dielectric-dependent range-separated hybrid r2SCAN run on NO on Te's site in free-standing monolayer 2H-MoTe2 finished: lowest-energy charge state for a mid-gap Fermi level = 0.00 e, maximum stable charge state = 1 e, lowest thermodynamically stable charge state = -1 e
r2SCAN+rVV10 run on Re-for-Mo substitution in a freestanding 2H-phase MoSe₂ monolayer finished: lowest-energy charge state for a mid-gap Fermi level = 1 e